DFT results

KO3Br (R3m, No. 160), +2.4% equibiaxial strain in (0001) by PBEsol → effective mass of electrons 0.68 m_e
tetragonal diplatinum silicide, -3% equibiaxial strain in (001) by PBEsol (remark: without LO-TO splitting) → top zone-centre optical mode 363 cm^-1